Simulation summary

Crystal & Symmetry & System & Method & Remark & Highest-frequency Γ mode without LO–TO splitting [cm^-1] \\
\hline
ordered In0.5Al0.5P0.75As0.25 & #115 & - & PBEsol+D3(BJ) & without LO-TO splitting & 424 \\
Hf2Ti2C & #164 & lattice fixed to that of Hf2Ti2O & DFT (r2SCAN) & without LO-TO splitting & 601 \\
NbTiGe2 & #10 & - & PET-OMat-S (machine-learned potential) & without LO-TO splitting & 286 \\
LiIrSe2 & #164 & - & GAM & without LO-TO splitting & 192 \\
CdHOBr & #186 & - & DFT (r2SCAN) & without LO-TO splitting & 3713 \\
Sc2Se2Te & #71 & - & MACE-MPA-0+D3(BJ) (machine-learned potential) & without LO-TO splitting & 229 \\
Nb2Ni & P63/mmc & - & HSE12s & without LO-TO splitting & 238 \\
In4NAs3 & #160 & (0001) plane strained biaxially by -0.8% & PET-OMat-S (machine-learned potential) & without LO-TO splitting & 465 \\
SrNb2Cu2 & #139 & - & hybrid DFT (HSE06) & without LO-TO splitting & 188 \\
LaRu2SiAs & #107 & pressurized to 4 GPa & PET-MAD-S 1.6 (machine-learned potential) & without LO-TO splitting & 340 \\
Zr3Ga & #194 & - & DFT (PBEsol) & without LO-TO splitting & 227 \\
LaIBr2 & #36 & under uniaxial strain of -1% in the [100] direction & rVV10 & without LO-TO splitting & 161 \\
Ba2LiO3 & #71 & - & MACE-MPA-0 (machine-learned potential) & without LO-TO splitting & 430 \\
CaInFeF6 & #156 & - & SevenNet-0 (machine-learned potential) & without LO-TO splitting & 464 \\
K2NaBi & P63/mmc & -2% biaxial strain in the (0001) plane & hybrid DFT (HSE06) & without LO-TO splitting & 158 \\
CoCN2 & P63/mmc & - & MACE-MPA-0 (machine-learned potential) & without LO-TO splitting & 1917 \\